DFT results

gas-phase reaction between In(CH3)3 and SiH2 yielding the insertion product In(SiH2CH3)(CH3)2 / CCSD(T)//ωB97X-D3(BJ) / reaction enthalpy ΔHr (298 K) -260.3 kJ/mol
Cu2O(100) with 5.6 bridging OH/nm² (model of native copper oxide), full inhibitor layer of 3-hexyne (bound by hexyne + H* → C6H11*), 1.43 nm² cell, 2.8 molecules per nm² / optB88-vdW//r2SCAN+rVV10 (remark: r2SCAN+rVV10 missed its lab check on layers' densities and losses; this layer may not form) / mean ΔE_rxn per molecule -1.74 eV / adsorption reaction energy of the weakest-bound molecule in the layer (negative = exothermic) -1.83 eV
a-SiO2 (4.1 OH/nm²), reaction O-[C5H13O2Si]* + Hf(OtBu)4 → O-Hf(OtBu)3* + [C5H13O2Si]OtBu (Hf(OtBu)4 = tetrakis(tert-butoxo)hafnium) at a full inhibitor layer of trimethoxy(propyl)silane (bound by Si(nPr)(OMe)3 + H* → SiC5H13O2* + CH4O; 2.8 per nm²), less one molecule per cell,, 1.45 nm² cell / ωB97M-V//r2SCAN+rVV10 (remark: not checked against measurements; one patch of a glass that a learned potential made; the separated products may be too high; the slab has a lower form) / reaction energy from the separated reactants to the separated products -0.58 eV
gas-phase dissociative electron attachment e⁻ + AlH(SMe) → Al(SMe)⁻ + H / CCSD(T)//ωB97X-D3(BJ) (remark: not checked against measurements) / thermochemical threshold Eth(0 K) 1.41 eV